First-principles data

1. AlB7P6As2 in P3m1, no. 156, neutral B on the P site (B_P) (site 1 of 6), 48-atom supercell, referenced to the pure elements: HSE06 (remark: doubtful: it includes the strain energy of another functional's geometry) formation energy 2.7 eV